Computed values

We ran DFT (LDA) on ZnIn2SnAs4 [I-42m] and found that its enthalpy of formation is -0.18 eV per atom.

When CsK4CuO2Se [P4/mmm] (+1.5% strain along [001], no Poisson relaxation) is calculated with r²SCAN+D3(BJ)-ATM, the lowest zone-centre optic mode frequency (negative when imaginary) is 51.80 1/cm, the ⟨ε∞⟩ is 3.196 and the n_avg (long-wavelength limit, mean over directions) is 1.788.